Calculated properties

Q: What does r²SCAN ΔSCF on r²SCAN+rVV10 geometries give for a surface W atom (bonded to 10 W, and to C of the adsorbate; 0.1 Å above the adsorbate-free surface's top heavy atom; one of 2 alike) beside intact adsorbed hexafluorobutadiene on bare W(110) (coverage 0.88 per nm²) (remark: its lab check passed, but had no case like this; at best metastable, as a reacted form is lower)?
A: The binding energy of the W 4f7/2 photoemission line (zero at the Fermi level, calibrated using one measured line) is 31.02 eV, the W 4f7/2 binding energy shift relative to the substrate peak is -0.37 eV, the initial-state W 4f7/2 chemical shift referenced to the substrate signal is -0.27 eV and the final-state contribution to the W 4f7/2 core-level shift relative to the substrate peak is -0.10 eV.

Q: What does ωB97M-V/SMD//B3LYP-D4 give for NH3-mediated hydrolytic Ge–Ge scission of Ge(OH)3-GeH3, a cluster model for germanium, in water (3 additional explicit water molecules, 1 M etchant, associative mechanism) (remark: this method missed its lab check)?
A: The electronic complexation energy (reactant complex minus separated reactants) is -48.4 kJ mol⁻¹, the TS1 electronic energy relative to infinitely separated reactants (Ge-O bond forming, H transferring) is -18.5 kJ mol⁻¹, the first-intermediate (adduct) electronic energy relative to the free reactants is -35.8 kJ mol⁻¹, the electronic energy of TS2 (Ge–Ge bond cleavage) relative to separated reactants is 34.1 kJ mol⁻¹, the E_elec rel. to isolated reactants (2nd intermediate, bond broken, new group on centre) is 25.9 kJ mol⁻¹ and the electronic energy change from the separated reactants to transition state 3 (hydrogen transfer) is 58.3 kJ mol⁻¹.

Q: What does PBEsol give for the band of the Si-O stretch of OH bonded to Si (mixed with the bend of OH bonded to Si; the lower in wavenumber of 2 such; 2 modes per cell) at the reacting site after the step O-SiH2I* + H2O → O-SiH2(OH)* + HI (earlier: SiH2I2 binds at O-H and loses I as HI) on α-cristobalite SiO2(101) surface with 4.9 single silanol groups per nm² (in-plane cell area of 1.6 nm²) (remark: not checked against measurements; the product may have lower forms; rough, from few k-points)?
A: The total in-plane IR intensity per cell (both components added) is 160 km/mol.

Task: estimate the r²SCAN result for a substitutional fluorine impurity (F_O) in an amorphous oxide of Ga and Zn in the atomic ratio 2:1 (O site with bonds to Ga (1.84, 1.88 Å) and Zn (1.96 Å) before defect formation, εF at the CBM, μ = ½E(F2) and ½E(O2)) (remark: a learned potential made the glass; not checked against measurements; one site in one model; includes a lasting rearrangement of the glass).
Answer: formation energy of the defect in the +1 charge state -0.72 eV

Task: estimate the rev-vdW-DF2//r²SCAN+rVV10 result for the reaction AgBr* → Ag vacancy + AgBr(g) at a top Ag atom (originally bonded to 4 Cl) on AgCl(100) (1.81 nm² cell) (remark: not checked against measurements; the whole slab distorted, so it may not be the real surface).
Answer: E_des of the etch product 2.38 eV

Q: What does LDA give for polar orthorhombic (Pca21) Hf0.5Zr0.5O2 with Ca on 6.25% of the cation sites and compensating vacancies on 3.12% of the O sites (ε = 0% (biaxial), (111) film, Hf15Zr15Ca2O62 SQS supercell, uniform P reversal, spacer and polar layers trading places) (remark: the same calculation in r2SCAN+rVV10 missed its lab check; real films switch at far lower fields)?
A: The intrinsic coercive field for forward switching, from the steepest slope of the energy path is 8.5 MV/cm and the intrinsic Ec from the steepest slope of the path (backward) is 2.6 MV/cm.

Task: estimate the r²SCAN ΔSCF on r²SCAN+rVV10 geometries result for a Hf atom (in Cl3Hf; bonded to 3 Cl, and to 3 Ta of the surface) of the adsorbed product of the step HfCl4 → HfCl3* + Cl* on uncovered (110) face of tantalum (0.81 nm⁻² coverage) (remark: not checked against measurements; the product may have lower forms; less sure for a transition metal in a compound).
Answer: Hf 4f7/2 BE shift from Hf with 4 bonded Cl neighbors in HfCl4 vapor (WF of the adsorbate-free surface added) -4.31 eV, Hf 4f7/2 binding-energy shift excluding final-state relaxation, with the pre-adsorption surface work function added (reference: Hf bonded to 4 Cl in gas-phase HfCl4) -0.72 eV and final-state (FS) term of the Hf 4f7/2 CLS (ref. Hf bound to 4 Cl in HfCl4 gas, adsorbate-free surface WF added) -3.59 eV

Q: What does harmonic transition-state theory on rev-vdW-DF2 give for the reaction (CH3)2NNH2* → N(CH3)2* + NH2* on Mo(110) precovered with 2.3 (Cp) per nm² (1.75 nm² cell) (remark: this method missed its lab check on clean surfaces' barriers; may be too fast, as any rise to the separated fragments isn't counted)?
A: The decadic logarithm of the forward rate coefficient in s⁻¹ at 200 °C is 12.0, the decadic logarithm of the forward rate coefficient in s⁻¹ at 300 °C is 12.3 and the decadic logarithm of the forward rate coefficient in s⁻¹ at 400 °C is 12.4.

Task: estimate the PBEsol ΔSCF on r²SCAN+rVV10 geometries result for a C atom (in a molecule with no bond to the surface; bonded to 3 H and N; one of 6 alike) of intact adsorbed ZrCp(NMe2)3 on hydroxylated alpha-phase Al2O3 (0001) with 15.3 × 10¹⁴ bridging OH groups per cm² (0.73 nm⁻² coverage) (remark: not checked against measurements).
Answer: C 1s CLS w.r.t. C coordinated to 3 H and 1 N in the free CpZr(NMe2)3 molecule -1.25 eV

Q: What does HSE06 on r²SCAN geometries give for a metal with a share of the trapped electrons at an O vacancy (charge 0) in low-density non-crystalline InGaZnO4 (mass density 4.75 g/cm³) (remark: such values missed their lab check; a learned potential made the glass; some sites aren't minima in HSE06; some sites include a lasting rearrangement of the glass)?
A: The gallium-71 quadrupolar coupling magnitude C_Q averaged across 18 sites where the atom is gallium is 18.9 MHz, the lower end of the range of unsigned ⁷¹Ga quadrupole couplings C_Q at 18 such gallium sites is 10.3 MHz, the absolute ⁷¹Ga C_Q (highest of 18 sites where that metal is Ga) is 28.7 MHz and the 1σ width of the distribution of ⁷¹Ga quadrupolar coupling magnitudes C_Q over 18 sites where that atom is gallium is 6.5 MHz.

Q: What does r²SCAN give for O_i near the a-HfO2/a-In2O3 interface (layer: amorphous In2O3, distance from interface 2: 2.3 Å, bonded atoms: 1 In + 1 O (charge +2), 3 In (charge -2)) (remark: one site in one model; the defect moves or rebonds away from this site; not converged with the cell's size; its depth differs with its charge; the same calculation in HSE06 missed its lab check)?
A: The effective U for charge state 0 is 0.78 eV and the effective U for charge state -1 is -0.18 eV.

Task: estimate the HSE06 ΔSCF on r²SCAN geometries result for hydrogen in an interstitial position next to a silicon vacancy defect (H_i–v_Si) in zircon (ZrSiO4) (charge -3, atom: O with 2 Zr at 1.92 to 2.04 Å, 1.7 Å from the defect) (remark: such values missed their lab check).
Answer: O 1s core-level shift relative to the perfect crystal -3.06 eV

Q: What does rev-vdW-DF2 on r²SCAN+rVV10 geometries give for one Br atom on free-standing monolayer 1H-WS2 with two S vacancies, one in each face and as close as they can be (where it lands)?
A: The total magnetic moment is 1 Bohr magnetons.

Q: What does rev-vdW-DF2 give for the reaction Ni(CH2CHCH2)(Cp)* → Ni(Cp)* + CH2CHCH2* on Si-terminated NiSi2(111) precovered with 15.6 Ni per nm² (in-plane cell area 1.15 nm²) (remark: this method puts whole depositions too far uphill)?
A: The energy of reaction with all species adsorbed separately is -0.31 eV.

Task: estimate the r²SCAN-D4/SMD//B3LYP-D4 result for Si-Ge bond breaking by H2O, with assistance from H3PO4, in the water-solvated SiH(GeH3)(OH)-GeH3 cluster model of SiGe (direct reaction in 1 M etchant without forming an adduct, 3 extra explicit solvent waters) (remark: this method missed its lab check; ωB97M-V's barriers for Ge and SiGe are far above those from measured etch rates).
Answer: activation free energy at 25 °C (largest rise from the reactants or any earlier minimum) 90.7 kJ mol⁻¹ and common logarithm of the transition-state theory (TST) rate per bond per second in 1 molar etchant at 25 °C -3.1

Q: What does ωB97X-D3(BJ) give for the reactant complex of the gas-phase ligand exchange Hf(N(CH3)2)4 + SiH2I2 → Hf(N(CH3)2)3I + SiH2IN(CH3)2 (calculated as a singlet)?
A: The relative entropy at 298 K and 1 bar (vs. separated reactants) is -214.3 J/(mol K), the Hf–Si distance for the extra bond between the two reactants is 2.99 angstrom, the MBO of the extra Hf–Si bond between the two reactants is 0.17, the Hf–H distance for the extra bond between the two reactants is 2.36 angstrom, the MBO of the extra Hf–H bond between the two reactants is 0.19 and the Hirshfeld group charge Q of the atoms originating from the first reactant is 0.29 e.

Task: estimate the r²SCAN with half a core hole result for an O atom (neighbours Ga at 1.82 Å (which has 4 O), In at 2.21 Å (7 O), In at 2.22 Å (5 O); 2.97 Å from the defect) at an O vacancy (charge 0; the missing O was bonded to 1 In and 2 Ga; nearest metals In at 1.7 Å, Ga at 1.8 Å, Ga at 2.8 Å, Ga at 3.1 Å and In at 3.3 Å) in amorphous In-Ga oxide (In:Ga = 1:2) (remark: such values missed their lab check; a learned potential made the glass; includes a lasting rearrangement of the glass).
Answer: defect-induced shift of the same atom's O K-edge onset -0.55 eV and O K-edge XAS centroid shift vs. the same atom in the defect-free structure -0.11 eV

Task: estimate the LDA on r²SCAN+rVV10 geometries result for a free-standing rutile (P42/mnm) TiO2(001) slab with 10 cation layers (2×2 supercell (84 Å²), on top and bottom faces alike 2 sets each of 3 O replaced by 2 N) (remark: not checked against measurements; these methods wrongly put other TiO2 phases below rutile).
Answer: ΔE vs. bulk rutile (P42/mnm) and free NH3, H2O, 0 K 887.2 meV per cation

Task: estimate the RPBE result for VAl3 in No. 139 (D0₂₂-type, [110] shear on (001), only the resolved shear stress nonzero) (remark: the same calculation in r2SCAN missed its lab check; in r2SCAN an instability sets in before the peak).
Answer: ideal shear strength τ_max (first peak of true stress vs. strain) 15.1 GPa

Task: estimate the DD-PBE0 on HSE06 geometries result for a magnesium atom occupying a gallium lattice site next to an indium atom occupying a gallium lattice site (MgGa–InGa) in alpha-GaN (charge 0, spin 1/2, about C1 symmetry, nucleus: Ga with 4 N at 1.92 to 1.95 Å, 5.05 Å from the atom with the most spin) (remark: may not be the lowest state of this charge; the cell is far too small for this state; sensitive to the k-mesh).
Answer: e²qQ/h for ⁶⁹Ga -8.97 MHz and local spin population from Voronoi analysis -0.001 electrons

Task: estimate the r²SCAN ΔSCF result for a strontium atom occupying a zirconium lattice site next to a germanium atom occupying a zirconium lattice site (SrZr–GeZr) in baddeleyite (ZrO2) (charge -2, atom: O with 1 Ge at 1.81 Å, 1 Zr at 2.10 Å and 1 Sr at 2.39 Å, 1.8 Å from the defect) (remark: such values missed their lab check).
Answer: ΔEB(O 1s) relative to the same site in the perfect lattice -0.55 eV, ΔEB(O 1s) relative to the perfect-crystal O site average -0.78 eV, initial-state contribution to the O 1s core-level shift relative to the same site in the perfect crystal -0.70 eV and final-state contribution to the O 1s core-level shift relative to the same site in the perfect crystal 0.15 eV

Task: estimate the r²SCAN+rVV10 result for the reaction Sn-O + NH3 → Sn-NH2 + H-O of one molecule with one Sn-O bond in amorphous-phase SnO2 (in the product formed at one 2.01 Å bond chosen for its low-lying saddle point, between the attacked Sn (bonded to 6 O) and the leaving O (bonded to 3 Sn, at 132° and 138° to the bond)) (remark: a learned potential made the glass; other bonds change too; the attacked bond doesn't fully break).
Answer: Bader charge on the attacked Sn atom 2.58 e, q_Bader(leaving O) -1.29 e, partial charge (Bader) on the molecule's N -1.37 e and Bader effective charge of the H atom that undergoes transfer 0.65 e

Q: What does r²SCAN give for a calcium atom occupying a gallium lattice site (CaGa) in alpha-Ga2O3 in No. 167?
A: The unpaired electron number in the q = +1 state is 0.0, the unpaired electron number in the q = 0 state is 1 and the unpaired electron number in the q = -1 state is 0.0.

Task: estimate the harmonic transition-state theory on rev-vdW-DF2 result for loss of CH3CH(CH2)CH3 from Al(CH3CH(CH2)CH3)2(EtCp)* to give Al(CH3CH(CH2)CH3)(EtCp)* and CH3CH(CH2)CH3* on the mixed Al/Ir termination of IrAl(110) (remark: this method missed its lab check on barriers; an adsorbate's ring lies on the surface, and has nearly left its metal; only an estimate, as no saddle converged).
Answer: decadic logarithm of the forward rate coefficient in s⁻¹ at 200 °C 7.5, decadic logarithm of the forward rate coefficient in s⁻¹ at 300 °C 8.6, decadic logarithm of the forward rate coefficient in s⁻¹ at 400 °C 9.3 and log10 of the reverse rate constant in s⁻¹ at 300 °C, per site at unit coverages 4.1

Q: What does HSE06 ΔSCF on r²SCAN geometries give for a Zn atom (neighbours O at 1.98, 1.98, 2.00 and 2.01 Å; nearest metal Ga at 2.79 Å) in amorphous In-Ga-Zn oxide (In:Ga:Zn = 1:2:1) (defect-free, quenched sample 6) (remark: not checked against measurements; a learned potential made the glass)?
A: The ΔBE(Zn 2p) relative to the Zn mean in the defect-free film is 0.02 eV.

Task: estimate the LAK on r²SCAN geometries result for a Zn atom (bonded to 4 O; 3.96 Å from the defect) at an O vacancy holding one H (charge +1; as H on metal; the missing O was bonded to 1 Ga and 3 Zn; nearest metals Zn at 2.0 Å, Zn at 2.0 Å, Ga at 2.1 Å, Zn at 2.1 Å and Ga at 3.2 Å) in a-Ga-Zn-O (cation ratio Ga:Zn = 1:1) (remark: such values missed their lab check; a learned potential made the glass).
Answer: ⁶⁷Zn C_Q -17.2 MHz

Task: estimate the r²SCAN+rVV10 result for the band of the wag of GeH2 bonded to two Ge (one mode per cell) at the reacting site after the step Ge2H6(g) → Ge2H5* + H* (at the two atoms of one dimer (bare Ge and bare Ge)) on bare Si(001)-2×1 (in-plane cell area of 2.4 nm²) (remark: the product may have lower forms).
Answer: ν̃_harm 575 1/cm and harmonic freq. (deuterated, H → D) 415 1/cm

Q: What does PBE0-D3(BJ)//ωB97X-D3(BJ) give for the exit-channel complex of the gas-phase Al(C2H5)3 + O → Al(CH3CH)(C2H5)2 + OH abstraction (on the triplet surface) (remark: not checked against measurements)?
A: The H_rel (298 K, separated reactants as zero) is -295.5 kJ mol⁻¹.

Q: What does r²SCAN give for an O atom (bonded to 1 In and 3 Zn at 1.95 to 2.19 Å) in amorphous In-Zn oxide (In:Zn = 2:1) (defect-free, quenched sample 4) (remark: such values missed their lab check; a learned potential made the glass)?
A: The ¹⁷O C_Q is 3.30 MHz and the asymmetry parameter η of the electric field gradient tensor is 0.32.

Q: What does G0W0@ωB97X-D3(BJ)//ωB97X-D3(BJ) give for gaseous BMe2Br (name: bromodimethylborane) (remark: not checked against measurements)?
A: The EB of occupied level 10 (numbered from the HOMO, degenerate levels grouped) is 22.6 eV, the EB of occupied level 11 (numbered from the HOMO, degenerate levels grouped) is 23.2 eV and the EB of occupied level 12 (numbered from the HOMO, degenerate levels grouped) is 24.2 eV.

Task: estimate the HSE06 result for a near-interface Ga dangling bond backed by three N, SiO2 on the polar faces of Al0.25Ga0.75N (0.6 Å into the Al0.25Ga0.75N from interface 1, the metal face, (0001), of Al0.25Ga0.75N against SiO2, total charge 0, reaction: Ga-F + H2O → Ga-OH + HF) (remark: one path at one site in one model; not checked against measurements).
Answer: reaction energy ΔEr (EFS − EIS) 1.14 eV

Q: What does r²SCAN-D4/SMD//B3LYP-D4 give for aqueous-phase silicon–nitrogen bond hydrolysis assisted by H2SO4 in silicon nitride modeled as the Si(NHSiH3)2F-NHSiH3 cluster (1 M pre-complexed etchant, +3 explicit H2O, associative route) (remark: this method missed its lab check; the change with temperature is unreliable; another of the molecules may react from a side branch more easily; ωB97M-V's Si-N barriers are far below those from measured etch rates)?
A: The log10 of the reaction rate per bond in 1/s from the Eyring equation at 80 °C with the preassociated etchant complex at 1 M is 5.9 and the log10 of the reaction rate per bond in 1/s from the Eyring equation at 160 °C with the preassociated etchant complex at 1 M is 5.4.